{"formula": "POF3 on the (111) surface of iridium", "xc": "rev-vdW-DF2", "zero-point energy change on adsorption [eV]": -0.01, "net Bader charge on the adsorbate [e]": -0.59, "work function change on adsorption (one adsorbate per 1.03 nm²) [eV]": 0.46, "highest harmonic wavenumber of the adsorbate [cm-1]": 852}
{"formula": "cyclo[CH2CH2CH2CH2CH2CH2] adsorbed on Mo(111)", "xc": "r2SCAN+rVV10//rev-vdW-DF2", "remark": "the same calculation in rev-vdW-DF2 missed its lab check on binding energies", "harmonic free energy of adsorption at 10 Pa (200 °C) [eV]": 0.33, "harmonic free energy of adsorption at 10 Pa (300 °C) [eV]": 0.55, "harmonic free energy of adsorption at 10 Pa (400 °C) [eV]": 0.77}
{"formula": "elementary step CH3CH(CH2)CH3* → CH3CH(CH)CH3* + H* at the Al/Ni-terminated (110) surface of NiAl", "xc": "harmonic transition-state theory on rev-vdW-DF2", "remark": "this method missed its lab check on barriers", "log10 of the forward rate constant in s⁻¹ (200 °C)": 6.2, "log10 of the forward rate constant in s⁻¹ (300 °C)": 7.3, "log10 of the forward rate constant in s⁻¹ (400 °C)": 8.2, "log10 of the backward rate constant in s⁻¹ (300 °C, per site at unit coverages)": 9.0}
{"formula": "a-InGaZnO (In:Ga:Zn = 10:1:1)", "case": "O atom (bonded to 3 In and 1 Ga at 1.87 to 2.25 Å), defect-free, melt-quenched sample 1", "xc": "r2SCAN with semicore states", "remark": "such values missed their lab check; a learned potential made the glass", "quadrupole coupling C_Q of ¹⁷O [MHz]": 1.73}